{"compound": "Sr2HfSnO6", "space_group": "P4/m, No. 83", "method": "TPSS", "hole effective mass (harmonic mean over directions) [m_0]": 1.134}